DFT results

H at the (20-21)[1-210] symmetric tilt grain boundary in hcp Ru, one solute atom per 0.72 nm² by r2SCAN meta-GGA (remark: this method missed its lab check) => segregation energy from an interstitial site in bulk Ru (negative if bound) (most stable site) -0.25 eV